We ran RPBE-D3//r²SCAN+rVV10 on clean alpha-phase Al$_2$O$_3$(0001) substrate after SiH$_3$ adsorption (coverage 0.73 per nm², reacted: split into SiH2 (on O) and H (on Al), 1 Si-H bond opened) (remark: not checked against measurements; other products may be lower) and found that its adsorption energy with surface reaction, referenced to the gas-phase molecule (exothermic negative) is -1.41 eV. When a vacant gallium site in monoclinic gallia (charge 0, spin 1/2, on the Ga site with 4 O at a mean 1.84 Å, about C1 symmetry, nucleus: Ga with 5 O at 1.87 to 2.08 Å, part of the defect, 3.19 Å from the atom with the most spin) is calculated with PBEsol on HSE06 geometries (remark: this charge is never the stable one; the isotropic part lacks core polarization), the isotropic hf interaction constant a of ⁶⁹Ga is -6.88 MHz and the axial hyperfine coupling constant b of ⁶⁹Ga (with A∥ = a + 2b) is 0.37 MHz. When a surface Si atom (bonded to 3 O, and to F of the adsorbate; 1.5 Å below the adsorbate-free surface's top heavy atom) beside reacted atomic F (bonded to the surface, from which CH3 came loose) on CH$_3$-terminated amorphous SiO$_2$ (4.1 Si-CH$_3$ nm⁻²) (coverage 0.69 × 10¹⁴ cm⁻²) is calculated with r²SCAN+rVV10 (remark: one small patch, and a learned potential made the glass; other products may be lower), the minimum bond distance r$_{min}$(Si–O) is 1.60 Å, the maximum Si–O bond length is 1.65 Å and the d(Si–F_ads) is 1.58 Å. We ran LAK on r²SCAN geometries on an In atom (bonded to 5 O; 3.30 Å from the defect) at an O vacancy holding two H (charge +2; as one H on metal and a hydroxyl; the missing O was bonded to 2 In and 2 Zn; nearest metals In at 2.0 Å, Zn at 2.2 Å, In at 2.4 Å, Zn at 2.7 Å and Zn at 3.1 Å) in amorphous In-Ga-Zn oxide (In:Ga:Zn = 3:1:1) (remark: such values missed their lab check, which had only other elements; a learned potential made the glass) and found that its C_Q(¹¹⁵In) is -275 MHz. We ran LDA on wurtzite AlN with La on 33.3% of the cation sites ((0001) film at -3% biaxial strain, one quasi-random Al32La16N48 cell) (remark: the same calculation in r2SCAN+rVV10 missed its lab check) and found that its ion-clamped dielectric constant perpendicular to c is 6.74 and its electronic dielectric constant along [0001] is 6.79. We ran PBEsol + Landauer transport on C occupying Si sites at the (131) twin plane in C54 TiSi$_2$ (areal solute density 1.37 atoms/nm², lattice parameters ordered a < b < c) (remark: the same calculation in r2SCAN missed its lab check on pure metals' clean boundaries; may not be converged) and found that its solute contribution to the specific grain boundary resistance is -0.19 fΩ m², its specific resistance is 1.73 fΩ m², its mean electron reflectivity is 51.8 % and its Landauer conductance per unit cross-sectional area is 0.3000 ×10¹⁵ S/m². We ran DD-PBE0 on N on O's site in amorphous In-Ga-Zn oxide (In:Ga:Zn = 1:1:4) (Fermi level at the conduction band minimum, against ½N2 and ½O2) (remark: a learned potential made the glass; not checked against measurements, and a related check on crystals missed; a single hole may be bound too weakly) and found that its standard deviation of the site-dependent formation energy for the charge state q = 0 is 0.18 eV. We ran r2SCAN on Si-site As impurity at the Frank partial bounding an extrinsic stacking fault in silicon [Fd$\bar{3}$m, #227] (Burgers vector 1/3⟨111⟩, line along ⟨110⟩, fault plane (111), core structure: 5/7 ring, with every atom fourfold, one defect per 15.4 Å of line) (remark: this method missed its lab check) and found that its defect–dislocation binding energy for q = +1, positive for attraction is 0.32 eV.